Simulation summary

PBE0-D3(BJ)/SMD//B3LYP-D4 with 12 explicit outer waters gives the reaction of [SiO2(OH)2]²⁻ with C6H8O7 in water to give [Si(C6H5O7)(OH)3]²⁻ and H2O (ligand, in any protonation state: citrate) (remark: not checked against measurements, and ωB97M-V/SMD's mean absolute error on binding constants is 1.8 log units) a base-10 logarithm of the equilibrium constant at 25 °C of 11.9. r2SCAN+rVV10 gives perovskite-phase SrTiO3 with Hf occupying 1 of the Ti sites in 4 formula units ((110) film at +2% biaxial strain, space group P1) (remark: not checked against measurements; for one orientation of the dopants) a calculated Eg of 2.77 eV. PBE0-D3(BJ)//ωB97X-D3(BJ) predicts that the gas-phase dissociative ionization e⁻ + MoCl(NCMe)2 → MoCl(NCMe) + MeCN⁺ + 2 e⁻ (NCMe: acetonitrile) (remark: not checked against measurements; a ground state's spin is unsure) has a thermochemical reaction threshold ΔE(0 K) of 12.12 eV. r2SCAN with HSE06 band edges predicts that chromium in an interstitial position in monoclinic zirconia (remark: a lower state may be missing; less sure for a partly filled d or f shell; an unsure finite-size correction; the carriers may be the host's own; a charge may not be stable; the host's gap may be too narrow) has an ε(5+/4+) − Ev of 0.41 eV and an Ec − ε(5+/4+) of 4.80 eV. a collision-limit estimate on PBE0-D3(BJ) predicts that the gas-phase reaction La(dmap)3 → La(dmap)2 + dmap (dmap: 1-dimethylamino-2-propoxo) (remark: not checked against measurements; the functionals disagree widely) has a log10 of an upper bound on the high-pressure rate constant in s⁻¹ at 200 °C of -33.0, a log10 of an upper bound on the high-pressure rate constant in s⁻¹ at 300 °C of -23.6 and a log10 of an upper bound on the high-pressure rate constant in s⁻¹ at 400 °C of -16.9. hybrid DFT (HSE06) predicts that a pair made of a vacant magnesium site and a vacant oxygen site in MgO (magnesium oxide) (charge -1, spin 1/2, about C4v symmetry, nucleus: O with 6 Mg at 2.09 to 2.13 Å, 3.66 Å from the atom with the most spin, mean of 4 alike) has an isotropic hyperfine interaction with the oxygen-17 nucleus of -16.6 MHz, a ¹⁷O anisotropic HFCC A_aniso (A∥ = A_iso + 2A_aniso) of -2.76 MHz, a ¹⁷O CQ of -0.57 MHz, a quadrupole asymmetry parameter of 0.80, a site spin magnetisation (Voronoi-cell integration) of 0.018 electrons and a local s-channel spin population (PAW-sphere projection) of 0.002 electrons. PBEsol (partly with r2SCAN force constants) + T-matrix and Boltzmann transport predicts that germanium on the indium site in ZnInGaO4 (indium gallium zinc oxide) (space group R3m) (ordered model, charge +1, no free-carrier scattering, 1e20 defects/cm³) (remark: the same calculation in r2SCAN missed its lab check on dopants that give free carriers; the defect's scattering is probably a little low; the real, disordered material conducts heat much less well) has a phonon thermal conductivity normal to the c-axis at 300 K of 23.4 W m⁻¹ K⁻¹ and a lattice contribution to the thermal conductivity in the c direction at 300 K of 17.6 W m⁻¹ K⁻¹. LAK on r2SCAN geometries predicts that a Ga atom (bonded to 5 O; 3.18 Å from the defect) at interstitial H (charge -1; as H on metal; nearest metals Ga at 1.5 Å, Ga at 1.9 Å, Ga at 2.9 Å, Ga at 3.2 Å and Ga at 3.3 Å) in amorphous Ga2O3 (remark: such values missed their lab check; a learned potential made the glass; usually not the lowest form at this charge) has a ⁷¹Ga quadrupolar coupling constant C_Q of -20.1 MHz. TASK on r2SCAN+rVV10 geometries predicts that WSe2 (2H polytype, P63/mmc) containing 3.2×10²⁰ V atoms per cm³ on 2% of its W lattice sites (bulk layered crystal, periodic array of neutral dopants, at the undoped r2SCAN+rVV10 lattice, no spin-orbit coupling) (remark: the same calculation in HSE06 missed its lab check) has an optical hole mass with EF shifted rigidly in the undoped host bands to give the same hole count of 0.819 mₑ and an unscreened plasma energy of the undoped host in the rigid-band approximation at the same hole concentration of 0.737 eV. PBE0-D3(BJ) predicts that the gas-phase reaction CrO2Et2 → CrO2Et + Et has a r(Cr-C), leaving ligand, reactant geometry of 1.961 angstrom, a sum of Wiberg-Mayer bond orders to the leaving ligand of 0.81, a relaxed force constant of the bond that breaks of 218 N/m, a Bader charge of the leaving ligand in the reactant of -0.20 e and a De to unrelaxed fragments of 247 kJ mol⁻¹. ωB97M-V//r2SCAN+rVV10 predicts that the reaction O-H* + acetone → O-(acetone·H)* on amorphous Al2O3 surface with an OH density of 7.2 nm⁻² (1.11 nm² cell) (remark: r2SCAN+rVV10 missed its lab check on barriers; includes a surface proton's move; one patch of a glass that a learned potential made; the slab has a lower form) has a reaction barrier from the adsorbed state of 1.37 eV. hybrid DFT (HSE06) predicts that a substitutional nickel atom in Si (silicon) (charge -2, spin 1, about C3v symmetry, nucleus: Si with 4 Si at 2.36 Å, 5.9 Å from the atom with the most spin, mean of 6 alike) (remark: the isotropic part lacks core polarization) has an A_iso(²⁹Si) of -12.1 MHz and an anisotropic ²⁹Si hyperfine constant b (A∥ = a + 2b) of -1.35 MHz. r2SCAN + Landauer transport gives the asymmetric 48.2° grain boundary (5 -7 1)/(-1 -1 1) (Σ15) in L12 Al3Lu (remark: this method missed its lab check on pure metals' clean boundaries; a form of nearly equal energy has another resistance) an areal resistance of 1.99 fΩ m², a ⟨R⟩ for electrons impinging from the (5 -7 1) grain of 53.5 %, a ⟨R⟩ for electrons impinging from the (-1 -1 1) grain of 51.5 % and an area-normalised Landauer conductance, G/A of 0.2632 ×10¹⁵ S/m². DFT (PBEsol) gives Au migration by the interstitial mechanism in C (space group Fd-3m) (path: the lowest for long-range travel, charge -1) (remark: the same calculation in r2SCAN missed its lab check) a minimum eigenvalue of ΔPij = Pij(saddle) − ⟨Pij(ground state)⟩, averaged over orientations, P being the elastic dipole tensor (positive for expansion) of -35.7 eV, an intermediate principal value of the saddle-point elastic dipole tensor relative to the orientation-averaged ground state (positive = expansive) of -15.1 eV and a ΔP_max, largest principal elastic dipole of the transition state after subtracting the orientation-averaged ground-state dipole (positive for dilatation of the crystal) of 60.5 eV. r2SCAN+rVV10 gives t-phase Hf0.5Zr0.5O2 (space group P42/nmc) with 3.12 cation% Sc and 3.12 cation% P (stress-free, one quasi-random Hf15Zr15ScPO64 cell) an effective coordination of Sc atoms of 6.7, an average first-shell bond length of Sc of 2.172 angstrom, an effective coordination of Hf atoms of 6.5, an average first-shell bond length of Hf of 2.132 angstrom, an effective coordination of Zr atoms of 6.6 and an average first-shell bond length of Zr of 2.145 angstrom. ωB97M-V//ωB97X-D3(BJ) gives the reaction SrO(g) → Sr(g) + O(g) (remark: not checked against measurements) a bond dissociation energy D_0 of 4.01 eV.